- Si (Fd-3m), cleavage along a (111) plane doped with Te at Si sites, Te areal density 1.95 nm⁻², i.e. 1 per 4 in-plane primitive cells, uncharged cell, interlayer spacing 2.36 Å at the cut: r²SCAN normal traction T_n at rigid opening δ = 0.25 Å 14.1 GPa, normal traction T_n at rigid opening δ = 0.45 Å 16.9 GPa, normal traction T_n at rigid opening δ = 0.65 Å 16.1 GPa, normal traction T_n at rigid opening δ = 0.9 Å 14.1 GPa, normal traction T_n at rigid opening δ = 1.4 Å 9.00 GPa, normal traction T_n at rigid opening δ = 2.2 Å 2.10 GPa
- Cu (Fm-3m), cleavage along a (111) plane doped with Zr at Cu sites, Zr areal density 4.52 nm⁻², i.e. 1 per 4 in-plane primitive cells, uncharged cell, interlayer spacing 2.06 Å at the cut: r²SCAN normal traction T_n at rigid opening δ = 0.25 Å 16.0 GPa, normal traction T_n at rigid opening δ = 0.45 Å 19.6 GPa, normal traction T_n at rigid opening δ = 0.51 Å 19.7 GPa, normal traction T_n at rigid opening δ = 0.65 Å 19.0 GPa, normal traction T_n at rigid opening δ = 0.9 Å 16.2 GPa, normal traction T_n at rigid opening δ = 1.4 Å 9.87 GPa